DFT results

rhombohedral GeSSeSn in R3m, neutral missing Se atom (VSe), 28-atom supercell
functional: PBEsol
mean radial shift ⟨Δr⟩ of the defect's first neighbours (negative if inward): -0.019 Å
maximum host-atom displacement: 0.420 Å

trigonal MgMnMo$_{2}$N$_{4}$ in P$\bar{3}$m1, C atom occupying a N lattice site (CN) (next to 3 Mn and 3 Mo), C doping level: 25%
functional: PBEsol
DOS within ~0.4 eV of E$_{F}$: 0.329 states/eV per atom
spin polarization around the Fermi energy: -5.69 %
net spin magnetic moment per cell: 1.925 μ_B
maximum local spin moment: 1.753 μ_B

monoclinic Nb$_{2}$Se$_{10}$TaV in Pm
functional: PBEsol
mean bond length at the Ta site for 5-fold coordination: 2.474 Å
mean bond length at the V site for 5-fold coordination: 2.363 Å

rutile F$_{2}$Mn
functional: B3LYP
computed largest energy gap near the Fermi level: 4.991 eV
computed occupied-unoccupied gap: 4.991 eV
maximum local spin moment: 4.609 μ_B
experiment: band gap = 9.0 eV (rutile), ordered moment = 5 μB (rutile, for Mn)